Calculated properties

| Compound | Symmetry | Functional | Result |
|---|---|---|---|
| hexagonal BaAuSn | P6_3/mmc, hexagonal | r²SCAN | enthalpy of formation -0.8 eV atom⁻¹ |
| tetragonal trilithium vanadate (Li3VO4) | I-42m, tetragonal | DD-r2SCANH | bandgap difference (lowest direct − fundamental, DD-r2SCANH) 0.06 eV |
| monoclinic CaLaAl2 | P2_1/m, monoclinic | r²SCAN | net magnetization 0.0 μB per atom |
| trigonal lithium zirconium nitride (Li2ZrN2) | P-3m1, trigonal | GGA-PBE | crystal density 4.32 g cm⁻³; ΔE vs. competing phases -155 meV atom⁻¹; cohesive energy 5.13 eV atom⁻¹ |